crystal & symmetry & case & theory & result & lab value \\
\hline
AgCd$_{3}$Sc$_{8}$ & C2/m, No. 12 & [010]–[100] shear strain: +3.38% & r2SCAN meta-GGA & average nearest-neighbor distance 3.051 Å; shortest Sc–neighbor distance in the first coordination shell 3.035 Å; longest Sc bond length in the first coordination shell 3.362 Å & - \\
CsCl-type iron monosilicide & - & uniaxially strained by -1.5% along [001], zero transverse strain & HSE06 hybrid DFT & theoretical energy band gap 0.00 eV & unstrained FeSi (ε, B20, P213): band gap = 0.06 eV \\